DFT results

DFT (r2SCAN) predicts that B on Si's site next to a vacancy of N in beta-Si3N4 (P63/m) (charge +2, Cs symmetry, local vibrational mode: the only one, mainly a stretch of N-B) (remark: may lie within the host's longitudinal optical band) has a ¹¹B→¹⁰B isotope shift of the harmonic frequency for the defect's B atom of 28.7 cm^-1 and a Δω_harm (¹⁴N → ¹⁵N at an N site 1.47 Å from the defect B) of -8.5 cm^-1.
rev-vdW-DF2//r2SCAN+rVV10 predicts that the reaction O-H* + SiMe2(NMe2)2 → O-SiMe2(NMe2)* + HNMe2 (SiMe2(NMe2)2 = bis(dimethylamino)dimethylsilane) on amorphous HfO₂ surface with an OH density of 6.7 nm⁻² (1.19 nm² periodic slab model) (remark: r2SCAN+rVV10 missed its lab check on barriers; one patch of a glass that a learned potential made) has a reaction barrier from the adsorbed state of 0.56 eV and a ΔE‡ relative to the separated reactants of -0.39 eV.
r2SCAN+rVV10 predicts that EtSH adsorbed on bare α-quartz SiO2(0001), closed by siloxane bridges (molecular adsorption, coverage 0.70 nm⁻²) has a nearest nonbonded approach of adsorbate H to surface O of 2.55 Å.
DFT (r2SCAN) predicts that an O atom (bonded to 1 Ga and 2 Zn; 3.84 Å from the defect) at interstitial H (charge -1; as a hydroxyl; nearest metals Zn at 2.5 Å, Zn at 2.5 Å, Zn at 2.6 Å, Zn at 2.6 Å and Zn at 3.1 Å) in Ga-Zn-O in the amorphous phase (Ga:Zn at. ratio 1:5) (remark: such values missed their lab check; a learned potential made the glass; metals trap two of the electrons, and in HSE06 such forms are almost never as stable as charge +1; includes a lasting rearrangement of the glass) has a ¹⁷O QCC (C_Q) of 5.90 MHz and a ηQ of 0.83.
scalar-relativistic MP2 gives a free pair of neutral carbon and chromium atoms (lowest electronic state found, relative to the separated-atom limit) (remark: not checked against measurements) an E_int at R = 0.1 Å of 10409.8 eV, an E_int at R = 0.125 Å of 7284.7 eV, an E_int at R = 0.15 Å of 5342.0 eV, an E_int at R = 0.2 Å of 3099.7 eV, an E_int at R = 0.25 Å of 1921.1 eV and an E_int at R = 0.3 Å of 1259.7 eV.
PBE0-D3(BJ) gives the gas-phase reaction InMe2(OiPr) → InMe2(OH) + propene a transition-state imaginary wavenumber (magnitude) of 1311 cm^-1, an interatomic distance between carbon and hydrogen in the transition state, for the bond that breaks of 1.597 Å, an interatomic distance between oxygen and carbon in the transition state, for the bond that breaks of 1.645 Å and a forming O-H bond length in the transition state of 1.111 Å.
r2SCAN+rVV10 predicts that SiH2(NMe2)2 adsorbed on bare Si(100), with buckled dimers (p(2×2)) (molecular adsorption, coverage 0.85 nm⁻²) (remark: partly dissociated, with a bond stretched by over 18%) has an adsorbate charge state from Bader charge analysis (net charge, electron gain negative) of -0.95 e and an adsorption-induced vacuum level shift of -1.22 eV.
DFT (PBEsol) gives Hf₀.₅Zr₀.₅O₂ (polar orthorhombic, Pca2_1) with Sc on 6.25% of cation sites and O-site vacancies of which 1.56% of O sites are compensating and 1.56% uncompensated (σ = 0, Hf₁₅Zr₁₅Sc₂O₆₂ SQS (one configuration), homogeneous P reversal through Pbcm, O anions traversing the metal planes) (remark: the same calculation in r2SCAN+rVV10 missed its lab check; real films switch at far lower fields) an intrinsic coercive field from the maximum slope of the switching path, forward of 17.3 MV/cm and an intrinsic coercive field for backward switching, from the steepest slope of the energy path of 16.6 MV/cm.
ωB97X-D3(BJ) gives the gas-phase protolysis ZrCl4 + N2H4 → Zr(NH2NH)Cl3 + HCl an entropy of the singlet transition state relative to the separated reactants at 298 K and 1 bar of -142.8 J/(mol K) and a ΔZPE‡ (singlet, relative to separated reactants) of -8.3 kJ/mol.
r2SCAN+rVV10 predicts that a freestanding β-phase ZrNCl monolayer with one Cl atom replaced by O (remark: a carrier spreads over the cell; not checked against measurements) has a formation energy when neutral (from O2 gas and Cl2 gas) of 0.93 eV.
DFT (r2SCAN) gives ruthenium at the coincidence-lattice interface between Cu(111) and the C-terminated (1̄1̄1̄) face of cubic 3C-SiC (solute occupying the most open Cu site, one per 0.72 nm², surface cells matched 13:9, rotated by 13.9°, SiC strained -1.4% and -1.4%) (remark: not checked against measurements; an idealized interface, with no sites tried inside the SiC) an energy change on moving the solute from a substitutional site in bulk Cu to the segregation site of 0.04 eV.
LAK on r2SCAN geometries predicts that a Ga atom (bonded to 4 O and 1 H; to 5 O without the defect; 2.16 Å from the defect) at an O vacancy holding one H (charge -1; as H on metal; the missing O was bonded to 1 In, 2 Ga and 1 Zn; nearest metals Ga at 1.9 Å, Ga at 2.2 Å, In at 2.3 Å, Ga at 2.9 Å and Zn at 3.0 Å) in low-density a-InGaZnO₄ model with ρ = 4.75 g·cm⁻³ (remark: such values missed their lab check; a learned potential made the glass; metals trap two of the electrons, and in HSE06 such forms are almost never as stable as charge +1) has a C_Q (e²qQ/h) of ⁷¹Ga of -25.2 MHz.
optB86b-vdW gives a stack of α-In2Se3-type In2S3 (fourfold side down), α-In2Se3-type In2S3 (fourfold side up) and α-In2Se3-type In2S3 (fourfold side up) (bottom to top) in AbBcA BaCcB CbAaC stacking (stacking notation starts at the bottom, capitals mark anions) (remark: not checked against measurements) a lattice const. (fixed to the 1L value) of 3.882 Å.
HSE06 on r2SCAN geometries gives an O atom (bonded to 1 Ga and 2 Zn; 3.36 Å from the defect) at an O vacancy holding one H (charge +1; as H on metal; the missing O was bonded to 1 Ga and 3 Zn; nearest metals Zn at 1.7 Å, Zn at 1.9 Å, Zn at 2.1 Å, Ga at 2.7 Å and In at 3.5 Å) in amorphous In-Ga-Zn-O (In:Ga:Zn = 1:2:1) (remark: such values missed their lab check; a learned potential made the glass) a ¹⁷O QCC (C_Q) of 3.47 MHz.
ωB97X-D3(BJ) gives gaseous GaH(NMe2)2 (name: bis(dimethylamido)hydridogallium) a zero point energy (ZPE) of 4.682 eV.
rev-vdW-DF2//r2SCAN+rVV10 predicts that the reaction HfCl4 → HfCl3* + Cl* at a full inhibitor layer of hexanethiol (bound by HexSH → C6H13S* + ½ H2; 6.1 per nm²) on bare (110) face of tungsten (1.48 nm² periodic slab model) (remark: not checked against measurements; the inhibitors move aside, over an unknown barrier) has an energy change of reaction from isolated reactants to adsorbed products of 1.42 eV.
rev-vdW-DF2 gives CCHCHCHCCHC* → CCHCHCHC* + CHC* on Ir(111) a carbon–carbon distance in the transition structure (bond being broken) of 2.10 Å, a transition-state imaginary-mode wavenumber with immobile slab atoms, sign dropped of 473 cm^-1, a q_ads(TS), net Bader charge of -0.93 e and a ZPE correction to the forward barrier of -0.13 eV.
r2SCAN-D4//ωB97X-D3(BJ) gives the gas-phase dissociative ionization e⁻ + AlMe2(nPr) → AlMe(nPr)⁺ + CH3 + 2 e⁻ (remark: not checked against measurements) a thermochemical onset at 0 K of 9.22 eV.
r2SCAN+rVV10 predicts that free-standing monolayer GeS (puckered) (remark: such values missed their lab check) has a valence band maximum vs. vacuum of -5.34 eV.
RPBE//r2SCAN+rVV10 predicts that the reaction O-H* + TiCl4 → O-TiCl3* + HCl on TiN(111) capped by 1 ML O in the next-layer N positions, with one in three O bearing H (0.93 nm² periodic slab model) (remark: r2SCAN+rVV10 missed its lab check on barriers; a structure isn't fully relaxed) has a reaction barrier from the adsorbed state of 0.38 eV and a ΔE‡ relative to the separated reactants of 0.98 eV.
transition-state theory on r2SCAN+rVV10 gives a single Mo adatom on one layer of pseudomorphic Zn on Cu(111) (remark: not checked against measurements; functionals disagree on its spin; the added element's arrangement is assumed) a surface-diffusion hop rate per path, lowest-barrier direction, 25 °C of 9.8e+10 s⁻¹.
B2GP-PLYP-D3(BJ)//ωB97X-D3(BJ) predicts that the gas-phase dissociative ionization e⁻ + GeH2(iPr) → GeH(iPr) + H⁺ + 2 e⁻ (remark: not checked against measurements) has a thermochemical onset at 0 K of 15.94 eV.
PBE0-D3(BJ)//ωB97X-D3(BJ) gives the electron-induced dipolar dissociation of gaseous WF(NH₂) into F⁻ and W(NH₂)⁺ (remark: not checked against measurements; a ground state's spin is unsure) a thermochemical onset at 0 K of 9.35 eV.
RPBE//rev-vdW-DF2 gives an adlayer of cod on Si-terminated PtSi(011) (axes b < a < c) (1.58 nm² cell, cod: 1,5-cyclooctadiene) (remark: not checked against measurements; the surface itself rearranges; a forced packing, past saturation) an average E_ads at 4.4 adsorbates/nm², negative for exothermic adsorption of 2.31 eV.